Calculated properties

formula, space group, method, remark, magnetic moment per atom [Bohr magnetons per atom]
ZnPt(CN)₄, P4₂/mcm, r2SCAN+rVV10, -, 0.00
hexagonal Nb₅Si₃, -, r2SCAN+rVV10, -, 0.00
211 MAX phase Nb₂AlC, -, r2SCAN+rVV10, -, 0.00
MgGa₂SiN₄, I-42m, HSE06, -, 0.00
In₃₆IrTe₁₈Se₁₇, P3m1, r2SCAN+rVV10, -, 0.00
In2Ga4O9, P-3c1, PBEsol, -, 0.00
Zr₂TaGe₂, P4/mbm, PBEsol, -, 0.00
Hf24Ge7O60(CO4), P-42m, r²SCAN, -, 0.00
KNb₄Sb₅O₁₈, Cm, r2SCAN+rVV10, -, 0.00
Hf₃C₂, C2/m, r²SCAN, -, 0.00
BaHgSe2, Pmc21, r²SCAN, -, 0.00
ZnCrO₄, Cmcm, r²SCAN, -, 0.00
Sr₂Bi, I4/mmm, r²SCAN, -, 0.00
PbAl₂O₅, Cmcm, r²SCAN, -, 0.00
Al₃O₃N, R-3m, HSE06, -, 0.00
PbCd₂₃Be₆Se₃₀, P1, HSEsol, -, 0.00
La16CuO16Se3S8, Cm, r²SCAN, the magnetic order is undecided, 0.02
Bi2SeS2, R-3m, HSE06+D3, -, 0.00
Ba₃B₆O₁₁F₂, P2₁, r2SCAN+rVV10, -, 0.00
CaHfO₃, R3c, HSE06, -, 0.00
In2BiSe, P4/mmm, r2SCAN+rVV10, -, 0.00
K₄Hf₅O₁₂, P-3m1, r²SCAN, -, 0.00
Sc₅Sb₄Se, Immm, r2SCAN+rVV10, -, 0.00
Y₂PI₂, R-3m, r2SCAN+rVV10, -, 0.00